Computed values

crystal, symmetry, case, functional, result
rhombohedral CaSb₂RuO₆, No. 146, uniaxial [0001] strain of -3%, SevenNet-0 (machine-learned potential), average volume per atom 14 Å^3/atom
Bi2GeN2O2, P-3m1, -, vdW-DF-C09, me* 0.40 m₀
Au3NO3Se, R3c, -, vdW-DF-cx, me* 0.74 m₀
rhombohedral LaAlRu₂O₆, No. 146, -, r2SCAN, theoretical electronic band gap 0.3 eV